| Compound | Symmetry | Functional | Volume [Å^3/atom] |
|---|---|---|---|
| Hf4InSn | Cmmm | r²SCAN | 22 |
| CsLiCeBr6 | P-31c | r2SCAN+rVV10 | 39 |
| BaAgAu2Sn | I-4m2 | r²SCAN | 25 |
| Na3Sc2TiTe6 | C2/m | r2SCAN+rVV10 | 28 |
| NiInO3 | Pnma | r2SCAN+U | 10 |
| Cs2SiH6 | P-3m1 | r²SCAN | 16 |
| RbNaCuF6 | Ima2 | r²SCAN | 15 |
| MnPaP2N6 | C2/c | r²SCAN | 11 |
| Cr8P5 | Amm2 | r²SCAN | 14 |
| CaPtGe2 | Cmcm | r²SCAN | 20 |
| MgTiCu4Ga2 | P4/mmm | r²SCAN | 13 |
| Nb2Co2Ni | Immm | r²SCAN | 14 |
| LaZn2Al | Amm2 | r²SCAN | 21 |
| Mg7Zn2Al2 | C2/m | r²SCAN | 20 |
| MgHf2C | P63/mmc | r²SCAN | 18 |
| RbBaAlTe3 | Cmcm | r2SCAN+rVV10 | 40 |
| Sr6CuRu2O12 | C2/m | r2SCAN+U | 14 |
| LaY4 | R-3m | r²SCAN | 34 |
| Ba3BiPd2O9 | C2/c | r²SCAN | 15 |
| NiMn4O8 | C2/m | r2SCAN+U | 11 |
| MnRh6Ga5 | Cmmm | r²SCAN | 14 |
| Na4Pa3O10 | I4/mmm | r²SCAN | 16 |
| CdAsO2F | P21/m | r²SCAN | 15 |
| Sr2UVS6 | P-1 | r²SCAN | 24 |